sp²-bonded amorphous phase of BN, reaction B-N + HCl → B-Cl + H-N of one molecule with one B-N bond, at one 1.44 Å bond picked for a low transition state, with the attacked B bonded to 3 N, and the leaving N to 3 B at angles of 106° and 112° to the bond, in the product | r2SCAN+rVV10 (remark: the glass is a bond-switching model) | distance from the attacked B to the leaving N: 2.56 Å | distance from the attacked B to the molecule's Cl: 1.81 Å | distance from the molecule's Cl to the transferred H: 2.58 Å | distance from the leaving N to the transferred H: 1.02 Å
splitting of surface-bound SiIN(CH3)2 into surface-bound SiN(CH3)2 and one iodine adatom on the molybdenum/silicon-terminated (110) face of tetragonal MoSi2 | optB88-vdW//rev-vdW-DF2 (remark: not checked against measurements; an adsorbate has partly split) | reaction energy (each species adsorbed separately): -0.07 eV
amorphous Ga-Zn oxide (Ga:Zn = 2:1), Ga atom (bonded to 4 O at 1.82 to 1.86 Å) (the 2nd highest in coupling of 4 such), defect-free, quenched sample 8 | HSE06 on r2SCAN geometries (remark: such values missed their lab check; a learned potential made the glass) | quadrupole coupling C_Q of ⁷¹Ga: 13.0 MHz
gas-phase reactant complex of Ti(CH3CH(CH3)O)4 + CH3OH -> Ti(CH3CH(CH3)O)3(CH3O) + CH3CH(CH3)OH (protolysis), singlet | r2SCAN-D4//ωB97X-D3(BJ) (remark: not checked against measurements) | enthalpy at 298 K relative to the separated reactants: -37.9 kJ/mol